Relaxed structures from a DFT study of CH2CC adsorbed on Co/Si-terminated CoSi2(110)

They can include metastable forms and reference structures, such as a clean host or a free molecule. Learned potentials proposed many of the starting structures, and made any amorphous part.

A slab (C3Co30H2Si60), relaxed in rev-vdW-DF2 with the first 54 atoms held:
95
Lattice="11.3475 0 0 -3.7825 10.6985 0 0 0 22.5" pbc="T T F"
Co 0 0 6
Si 6.935 0.446 6
Si 9.456 1.337 6
Co 5.043 1.783 6
Si 0.63 2.229 6
Si 3.152 3.12 6
Co -1.261 3.566 6
Si 5.674 4.012 6
Si 8.195 4.904 6
Co 3.783 5.349 6
Si -0.63 5.795 6
Si 1.891 6.687 6
Co -2.522 7.132 6
Si 4.413 7.578 6
Si 6.935 8.47 6
Co 2.522 8.915 6
Si -1.891 9.361 6
Si 0.63 10.253 6
Si 1.261 0.446 7.891
Co 8.195 0.892 7.891
Si 3.783 1.337 7.891
Si 6.304 2.229 7.891
Co 1.891 2.675 7.891
Si 8.826 3.12 7.891
Si 0 4.012 7.891
Co 6.935 4.458 7.891
Si 2.522 4.904 7.891
Si 5.043 5.795 7.891
Co 0.63 6.241 7.891
Si 7.565 6.687 7.891
Si -1.261 7.578 7.891
Co 5.674 8.024 7.891
Si 1.261 8.47 7.891
Si 3.782 9.361 7.891
Co -0.63 9.807 7.891
Si 6.304 10.253 7.891
Co 0 0 9.783
Si 6.935 0.446 9.783
Si 9.456 1.337 9.783
Co 5.043 1.783 9.783
Si 0.63 2.229 9.783
Si 3.152 3.12 9.783
Co -1.261 3.566 9.783
Si 5.674 4.012 9.783
Si 8.195 4.904 9.783
Co 3.783 5.349 9.783
Si -0.63 5.795 9.783
Si 1.891 6.687 9.783
Co -2.522 7.132 9.783
Si 4.413 7.578 9.783
Si 6.935 8.47 9.783
Co 2.522 8.915 9.783
Si -1.891 9.361 9.783
Si 0.63 10.253 9.783
Si 3.764 1.33 11.649
Co 1.911 2.686 11.63
Co 0.574 6.248 11.604
Co 5.708 8.02 11.609
Co -0.611 9.807 11.613
Si 1.266 0.449 11.691
Co 8.172 0.852 11.667
Si 6.29 2.224 11.707
Si 8.817 3.074 11.656
Si 0.002 4.011 11.671
Si 2.476 4.928 11.666
Si 5.023 5.821 11.73
Si 7.583 6.698 11.694
Si -1.303 7.598 11.725
Si 1.263 8.449 11.688
Si 3.786 9.31 11.707
Si 6.331 10.266 11.693
Co 6.917 4.455 11.786
Si 6.836 0.346 13.504
Si 9.488 1.358 13.503
Co 4.953 1.71 13.494
Si 0.663 2.246 13.528
Co -1.237 3.561 13.5
Si 8.315 4.926 13.492
Co 3.608 5.544 13.523
Si -1.811 9.429 13.545
Co 0.029 0.018 13.575
Si 3.104 3.217 13.582
Si 5.468 4.003 13.585
Si -0.659 5.823 13.593
Si 1.601 6.634 13.641
Co 8.764 7.255 13.648
Si 4.589 7.65 13.62
Si 6.862 8.545 13.554
Co 2.546 8.735 13.567
Si 0.645 10.141 13.574
C 7.758 6.296 14.861
C 7.114 5.285 15.272
C 6.088 4.301 15.455
H 6.441 3.353 15.888
H 5.228 4.678 16.032

A slab (C3Co30H2Si60), relaxed in rev-vdW-DF2 with the first 54 atoms held:
95
Lattice="11.3475 0 0 -3.7825 10.6985 0 0 0 22.5" pbc="T T F"
Co 0 0 6
Si 6.935 0.446 6
Si 9.456 1.337 6
Co 5.043 1.783 6
Si 0.63 2.229 6
Si 3.152 3.12 6
Co -1.261 3.566 6
Si 5.674 4.012 6
Si 8.195 4.904 6
Co 3.783 5.349 6
Si -0.63 5.795 6
Si 1.891 6.687 6
Co -2.522 7.132 6
Si 4.413 7.578 6
Si 6.935 8.47 6
Co 2.522 8.915 6
Si -1.891 9.361 6
Si 0.63 10.253 6
Si 1.261 0.446 7.891
Co 8.195 0.892 7.891
Si 3.783 1.337 7.891
Si 6.304 2.229 7.891
Co 1.891 2.675 7.891
Si 8.826 3.12 7.891
Si 0 4.012 7.891
Co 6.935 4.458 7.891
Si 2.522 4.904 7.891
Si 5.043 5.795 7.891
Co 0.63 6.241 7.891
Si 7.565 6.687 7.891
Si -1.261 7.578 7.891
Co 5.674 8.024 7.891
Si 1.261 8.47 7.891
Si 3.782 9.361 7.891
Co -0.63 9.807 7.891
Si 6.304 10.253 7.891
Co 0 0 9.783
Si 6.935 0.446 9.783
Si 9.456 1.337 9.783
Co 5.043 1.783 9.783
Si 0.63 2.229 9.783
Si 3.152 3.12 9.783
Co -1.261 3.566 9.783
Si 5.674 4.012 9.783
Si 8.195 4.904 9.783
Co 3.783 5.349 9.783
Si -0.63 5.795 9.783
Si 1.891 6.687 9.783
Co -2.522 7.132 9.783
Si 4.413 7.578 9.783
Si 6.935 8.47 9.783
Co 2.522 8.915 9.783
Si -1.891 9.361 9.783
Si 0.63 10.253 9.783
Co 8.152 0.869 11.606
Co 1.929 2.69 11.583
Co 0.61 6.228 11.613
Co -0.669 9.805 11.616
Si 1.266 0.483 11.672
Si 3.791 1.317 11.693
Si 6.28 2.212 11.697
Si 8.847 3.043 11.651
Si 0.027 3.992 11.677
Co 6.987 4.449 11.741
Si 2.524 4.924 11.685
Si 5.062 5.795 11.683
Si 7.594 6.683 11.696
Si -1.284 7.575 11.723
Si 1.215 8.463 11.688
Si 3.743 9.351 11.703
Si 6.28 10.309 11.673
Co 5.733 8.048 11.789
Si 4.256 7.553 13.42
Co -0.077 0.333 13.506
Si 6.922 0.419 13.543
Co -1.163 3.319 13.527
Si 5.587 3.973 13.473
Co 3.755 5.355 13.546
Si -0.602 5.681 13.537
Co 5.025 1.732 13.56
Si 3.16 3.109 13.558
Si 8.371 4.726 13.578
Si 1.782 6.655 13.576
Co 8.804 7.141 13.596
Si 6.951 8.776 13.647
Co 2.422 8.908 13.563
Si -1.959 9.472 13.566
Si 0.464 10.205 13.597
Si 9.192 1.258 13.663
Si 0.924 2.372 13.656
C 7.821 5.871 14.892
C 7.504 7.058 15.215
C 6.721 8.228 15.528
H 5.719 8.04 15.941
H 7.258 8.981 16.123

A slab (C3Co30H2Si60), relaxed in rev-vdW-DF2 with the first 54 atoms held:
95
Lattice="11.3475 0 0 -3.7825 10.6985 0 0 0 22.5" pbc="T T F"
Co 0 0 6
Si 6.935 0.446 6
Si 9.456 1.337 6
Co 5.043 1.783 6
Si 0.63 2.229 6
Si 3.152 3.12 6
Co -1.261 3.566 6
Si 5.674 4.012 6
Si 8.195 4.904 6
Co 3.783 5.349 6
Si -0.63 5.795 6
Si 1.891 6.687 6
Co -2.522 7.132 6
Si 4.413 7.578 6
Si 6.935 8.47 6
Co 2.522 8.915 6
Si -1.891 9.361 6
Si 0.63 10.253 6
Si 1.261 0.446 7.891
Co 8.195 0.892 7.891
Si 3.783 1.337 7.891
Si 6.304 2.229 7.891
Co 1.891 2.675 7.891
Si 8.826 3.12 7.891
Si 0 4.012 7.891
Co 6.935 4.458 7.891
Si 2.522 4.904 7.891
Si 5.043 5.795 7.891
Co 0.63 6.241 7.891
Si 7.565 6.687 7.891
Si -1.261 7.578 7.891
Co 5.674 8.024 7.891
Si 1.261 8.47 7.891
Si 3.782 9.361 7.891
Co -0.63 9.807 7.891
Si 6.304 10.253 7.891
Co 0 0 9.783
Si 6.935 0.446 9.783
Si 9.456 1.337 9.783
Co 5.043 1.783 9.783
Si 0.63 2.229 9.783
Si 3.152 3.12 9.783
Co -1.261 3.566 9.783
Si 5.674 4.012 9.783
Si 8.195 4.904 9.783
Co 3.783 5.349 9.783
Si -0.63 5.795 9.783
Si 1.891 6.687 9.783
Co -2.522 7.132 9.783
Si 4.413 7.578 9.783
Si 6.935 8.47 9.783
Co 2.522 8.915 9.783
Si -1.891 9.361 9.783
Si 0.63 10.253 9.783
Co 1.868 2.666 11.611
Si 8.797 3.182 11.648
Co 6.89 4.428 11.607
Co 0.67 6.243 11.582
Co -0.66 9.783 11.62
Si 1.24 0.432 11.723
Co 8.231 0.929 11.738
Si 3.748 1.318 11.692
Si 6.256 2.211 11.705
Si 0.007 4.034 11.676
Si 2.532 4.878 11.687
Si 5.03 5.784 11.695
Si 7.582 6.615 11.675
Si -1.228 7.547 11.676
Si 1.26 8.481 11.685
Si 3.792 9.374 11.685
Si 6.324 10.274 11.693
Co 5.736 8.044 11.793
Si 6.826 0.425 13.447
Si 4.287 7.529 13.444
Si 0.585 2.326 13.546
Co -1.339 3.804 13.527
Si 5.652 3.978 13.543
Co 3.763 5.298 13.549
Co -2.373 6.814 13.507
Si 9.477 1.574 13.578
Co 4.959 1.751 13.575
Si 3.02 3.061 13.582
Si -0.315 5.855 13.65
Si 1.892 6.667 13.566
Co 2.483 8.925 13.55
Si -1.875 9.226 13.556
Si 0.505 10.203 13.583
Co 7.553 10.669 13.595
Si 7.944 4.776 13.663
Si 7.144 8.233 13.65
C 9.771 0.338 14.89
C 6.496 9.918 15.216
C 6.628 8.517 15.533
H 5.735 8.035 15.954
H 7.524 8.273 16.123

A slab (C3Co30H2Si60), relaxed in rev-vdW-DF2 with the first 54 atoms held:
95
Lattice="11.3475 0 0 -3.7825 10.6985 0 0 0 22.5" pbc="T T F"
Co 0 0 6
Si 6.935 0.446 6
Si 9.456 1.337 6
Co 5.043 1.783 6
Si 0.63 2.229 6
Si 3.152 3.12 6
Co -1.261 3.566 6
Si 5.674 4.012 6
Si 8.195 4.904 6
Co 3.783 5.349 6
Si -0.63 5.795 6
Si 1.891 6.687 6
Co -2.522 7.132 6
Si 4.413 7.578 6
Si 6.935 8.47 6
Co 2.522 8.915 6
Si -1.891 9.361 6
Si 0.63 10.253 6
Si 1.261 0.446 7.891
Co 8.195 0.892 7.891
Si 3.783 1.337 7.891
Si 6.304 2.229 7.891
Co 1.891 2.675 7.891
Si 8.826 3.12 7.891
Si 0 4.012 7.891
Co 6.935 4.458 7.891
Si 2.522 4.904 7.891
Si 5.043 5.795 7.891
Co 0.63 6.241 7.891
Si 7.565 6.687 7.891
Si -1.261 7.578 7.891
Co 5.674 8.024 7.891
Si 1.261 8.47 7.891
Si 3.782 9.361 7.891
Co -0.63 9.807 7.891
Si 6.304 10.253 7.891
Co 0 0 9.783
Si 6.935 0.446 9.783
Si 9.456 1.337 9.783
Co 5.043 1.783 9.783
Si 0.63 2.229 9.783
Si 3.152 3.12 9.783
Co -1.261 3.566 9.783
Si 5.674 4.012 9.783
Si 8.195 4.904 9.783
Co 3.783 5.349 9.783
Si -0.63 5.795 9.783
Si 1.891 6.687 9.783
Co -2.522 7.132 9.783
Si 4.413 7.578 9.783
Si 6.935 8.47 9.783
Co 2.522 8.915 9.783
Si -1.891 9.361 9.783
Si 0.63 10.253 9.783
Co 1.917 2.682 11.607
Co 0.649 6.247 11.622
Co -0.654 9.818 11.608
Si 1.28 0.473 11.66
Co 8.19 0.875 11.674
Si 3.809 1.33 11.696
Si 6.307 2.219 11.658
Si 8.866 3.127 11.704
Si 0.025 4.015 11.686
Co 6.946 4.433 11.678
Si 2.523 4.913 11.673
Si 5.059 5.778 11.677
Si 7.567 6.681 11.7
Si -1.248 7.591 11.66
Co 5.685 8.023 11.749
Si 1.221 8.482 11.65
Si 3.762 9.363 11.677
Si 6.327 10.25 11.742
Co 0.096 0.166 13.514
Si 9.511 1.394 13.478
Si 3.217 3.059 13.536
Si 5.607 3.962 13.531
Si 8.278 4.927 13.493
Co 3.746 5.329 13.514
Si -0.557 5.821 13.546
Co -2.449 7.137 13.505
Si 4.266 7.554 13.511
Co 2.375 9.076 13.545
Co 5.146 1.669 13.553
Si 0.8 2.353 13.612
Co -1.174 3.587 13.584
Si 1.868 6.788 13.558
Si 7.079 8.583 13.592
Si -1.861 9.408 13.604
Si 0.415 10.253 13.632
Si 7.165 0.602 13.812
C 3.887 9.659 14.59
C 4.829 8.758 14.887
C 6.206 8.729 15.372
H 6.465 7.82 15.936
H 6.535 9.629 15.917

A slab (C3Co30H2Si60), relaxed in rev-vdW-DF2 with the first 54 atoms held:
95
Lattice="11.3475 0 0 -3.7825 10.6985 0 0 0 22.5" pbc="T T F"
Co 0 0 6
Si 6.935 0.446 6
Si 9.456 1.337 6
Co 5.043 1.783 6
Si 0.63 2.229 6
Si 3.152 3.12 6
Co -1.261 3.566 6
Si 5.674 4.012 6
Si 8.195 4.904 6
Co 3.783 5.349 6
Si -0.63 5.795 6
Si 1.891 6.687 6
Co -2.522 7.132 6
Si 4.413 7.578 6
Si 6.935 8.47 6
Co 2.522 8.915 6
Si -1.891 9.361 6
Si 0.63 10.253 6
Si 1.261 0.446 7.891
Co 8.195 0.892 7.891
Si 3.783 1.337 7.891
Si 6.304 2.229 7.891
Co 1.891 2.675 7.891
Si 8.826 3.12 7.891
Si 0 4.012 7.891
Co 6.935 4.458 7.891
Si 2.522 4.904 7.891
Si 5.043 5.795 7.891
Co 0.63 6.241 7.891
Si 7.565 6.687 7.891
Si -1.261 7.578 7.891
Co 5.674 8.024 7.891
Si 1.261 8.47 7.891
Si 3.782 9.361 7.891
Co -0.63 9.807 7.891
Si 6.304 10.253 7.891
Co 0 0 9.783
Si 6.935 0.446 9.783
Si 9.456 1.337 9.783
Co 5.043 1.783 9.783
Si 0.63 2.229 9.783
Si 3.152 3.12 9.783
Co -1.261 3.566 9.783
Si 5.674 4.012 9.783
Si 8.195 4.904 9.783
Co 3.783 5.349 9.783
Si -0.63 5.795 9.783
Si 1.891 6.687 9.783
Co -2.522 7.132 9.783
Si 4.413 7.578 9.783
Si 6.935 8.47 9.783
Co 2.522 8.915 9.783
Si -1.891 9.361 9.783
Si 0.63 10.253 9.783
Si 1.307 0.443 11.643
Co 1.872 2.679 11.594
Co 6.958 4.469 11.641
Si 5.058 5.741 11.644
Co 0.644 6.263 11.619
Co 8.172 0.911 11.715
Si 3.782 1.347 11.687
Si 6.281 2.271 11.654
Si 8.849 3.148 11.694
Si -0.004 4.037 11.691
Si 2.515 4.902 11.679
Si 7.578 6.705 11.714
Si -1.255 7.58 11.683
Co 5.667 8.022 11.726
Si 3.783 9.389 11.654
Co -0.58 9.794 11.672
Si 6.322 10.248 11.723
Si 1.327 8.469 11.755
Si 9.584 1.406 13.439
Si 4.31 7.402 13.368
Co 0.11 0.088 13.499
Co 5.021 1.813 13.544
Si 3.1 3.071 13.517
Si 5.68 4.018 13.523
Si 8.195 4.92 13.529
Co 3.773 5.279 13.532
Si 0.703 10.252 13.546
Si 6.903 0.612 13.62
Si 0.694 2.313 13.581
Co -1.231 3.629 13.575
Si -0.552 5.851 13.564
Si 1.856 6.637 13.584
Co -2.479 7.134 13.555
Si 6.956 8.525 13.636
Si -1.872 9.357 13.567
Co 2.663 8.88 13.664
C 3.823 10.088 14.759
C 4.509 8.995 14.906
C 5.852 8.546 15.322
H 5.875 7.532 15.751
H 6.31 9.263 16.024
